Calculated properties

| formula | system | functional | remark | surface excess stress per side of the slab, parallel to the 5.04 Å cell axis (negative if compressive) [N/m] | magnitude of the excess shear stress per face along the 5.04 Å cell edge [N/m] |
|---|---|---|---|---|---|
| free-standing (101) slab of polar orthorhombic (Pca21) Hf₀.₅Zr₀.₅O₂ with 8 cation layers | polar axis c, Hf and Zr in alternate planes, 1×2 cell, with 3 × (OH⁻ added on the positive face and H⁺ added on the negative face) per 74 Å² cell | r²SCAN+rVV10 | not checked against measurements; includes the effect of the field from its faces' net charge | 1.20 | 0.63 |